Crystal	Symmetry	Case	Theory	Remark	Result
HfO2	Pca21	Y on Hf's site next to a vacancy of O, charge +2, spin 1/2, on the O site with 3 Hf at a mean 2.10 Å, about C1 symmetry, nucleus: O with 2 Hf at 2.11 to 2.13 Å, 1 O at 2.30 Å and 1 Y at 2.34 Å, with the most spin	r2SCAN on HSE06 geometries	the electron may be partly the host's own; in a test radical the isotropic part was over 25% off the all-electron value	¹⁷O A_iso -80.1 MHz; electron–nuclear dipolar coupling constant T for ¹⁷O (A∥ = A_iso + 2T) -82.5 MHz
α-Al2O3	R-3c	Tc on Al's site, charge 0, spin 1, about C1 symmetry, nucleus: O with 3 Al at 1.82 to 1.96 Å and 1 Tc at 2.04 Å, 2.04 Å from the atom with the most spin	HSE06	-	¹⁷O A_iso -1.60 MHz; electron–nuclear dipolar coupling constant T for ¹⁷O (A∥ = A_iso + 2T) -3.37 MHz; electric quadrupole interaction constant eQV_zz/h of O-17 2.57 MHz; electric field gradient asymmetry parameter 0.74; Voronoi spin population of the atom 0.043 electrons; p-projected spin magnetization within the atom's PAW sphere 0.017 electrons
MgO	-	N_{O}-V_{O} complex, charge 0, spin 1/2, about C2v symmetry, nucleus: O with 6 Mg at 2.09 to 2.14 Å, 2.09 Å from the atom with the most spin	r2SCAN on HSE06 geometries	in a test radical the isotropic part was over 25% off the all-electron value	¹⁷O A_iso -18.4 MHz; electron–nuclear dipolar coupling constant T for ¹⁷O (A∥ = A_iso + 2T) -3.58 MHz
ordered Hf0.5Zr0.5O2	#7	W_{Hf}, polar orthorhombic phase, Hf and Zr in alternate (001) planes, charge -1, spin 3/2, about C1 symmetry, nucleus: O with 1 Zr at 2.11 Å, 1 Hf at 2.12 Å and 1 W at 2.13 Å, 2.13 Å from the atom with the most spin	DD-PBE0 on HSE06 geometries	-	¹⁷O A_iso 1.49 MHz; electron–nuclear dipolar coupling constant T for ¹⁷O (A∥ = A_iso + 2T) 1.46 MHz; Voronoi spin population of the atom 0.088 electrons
monoclinic ZrO2	P21/c	Ga on Zr's site next to Si on Zr's site, charge 0, spin 1/2, about C1 symmetry, nucleus: O with 1 O at 2.13 Å and 3 Zr at 2.16 to 2.22 Å, with the most spin	PBEsol on HSE06 geometries	a lower, rearranged state exists	¹⁷O A_iso -56.8 MHz; electron–nuclear dipolar coupling constant T for ¹⁷O (A∥ = A_iso + 2T) -76.7 MHz; electric quadrupole interaction constant eQV_zz/h of O-17 -6.34 MHz; Voronoi spin population of the atom 0.489 electrons
beta-Ga2O3	#12	Au_{Ga}, charge +1, spin 1/2, on the Ga site with 6 O at a mean 2.00 Å, about C1 symmetry, nucleus: O with 3 Ga at 1.92 to 2.15 Å and 1 Au at 2.03 Å, 2.03 Å from the atom with the most spin	DD-PBE0 on HSE06 geometries	-	¹⁷O A_iso -13.0 MHz; electron–nuclear dipolar coupling constant T for ¹⁷O (A∥ = A_iso + 2T) -5.55 MHz; electric quadrupole interaction constant eQV_zz/h of O-17 -5.87 MHz; Voronoi spin population of the atom 0.028 electrons